formula, system, theory, remark, result
amorphous InGaZnO4 (a-InGaZnO4), "O atom (bonded to 1 In and 3 Zn; 2.59 Å from the defect) at an O vacancy (charge 0; the missing O was bonded to 2 In, 1 Ga and 1 Zn; nearest metals In at 2.1 Å, Zn at 2.2 Å, In at 2.3 Å, Ga at 2.4 Å and Zn at 3.3 Å)", LAK on r²SCAN geometries, such values missed their lab check; a learned potential made the glass, quadrupole coupling C_Q of ¹⁷O -1.88 MHz
cubic diamond (carbon), "pair made of interstitial C and H at an interstitial site, charge +1, Cs symmetry, local vibrational mode: the 4th highest of 6 found about its light atoms, a bend or wag of H across its bond to C", r²SCAN, -, share of the mode's kinetic energy (on the defect's H) 0.89; share of the mode's kinetic energy (on a C 1.46 Å from the defect's C) 0.03; share of the mode's kinetic energy (on a C 1.44 Å from the defect's C) 0.02; angle of the motion from a ⟨110⟩ direction (for the defect's H) 11 degrees